First-principles data

When a sheet of ScSb3Se4Te2 (+3% uniaxial strain in its plane, at right angles to a shortest lattice vector, other dimensions held) is calculated with DFT-PBEsol, the hole mass (harmonic mean over directions) is 0.502 m_e, the energy relative to the unstrained cell is 4.815 meV/atom and the uniaxial stress, positive in tension is 1.814 N/m.
When Ca2NCl (space group R-3m) is calculated with AM05 (remark: doubtful), the hole mass (harmonic mean over directions) is 2.398 m_e.
We ran DFT-PBEsol on SrPbO2 (space group P-3m1) and found that its hole mass (harmonic mean over directions) is 0.727 m_e, its shear modulus (Hill average) is 27.27 GPa, its Young's modulus (Hill average) is 74.52 GPa, its elastic constant C11 is 119.8 GPa and its elastic constant C12 is 90.95 GPa.
We ran vdW-DF2 on C (space group C2/m) (under uniaxial strain of +1% in the [100] direction, other dimensions fixed) and found that its hole mass (harmonic mean over directions) is 0.571 m_e, its energy relative to the unstrained cell is 1.901 meV/atom and its uniaxial stress, positive in tension is 9.892 GPa. When unstrained C (diamond, Fd-3m) is measured, the hole mass is 0.75 m_e (300 K, density-of-states).
When CaIrO3-type MgGeO3 (-1% equibiaxial strain in (001)) is calculated with DFT (LDA), the hole mass (harmonic mean over directions) is 1.706 m_e.
When RbScS2 (space group P63/mmc) (on the lattice of CsScS2) is calculated with DFT (LDA), the hole mass (harmonic mean over directions) is 0.535 m_e.
When thoreaulite (Ta2SnO6) is calculated with DFT-r2SCAN, the hole mass (harmonic mean over directions) is 1.154 m_e.
When Zn2SeTe (space group Cm) is calculated with revTPSS, the hole mass (harmonic mean over directions) is 0.246 m_e.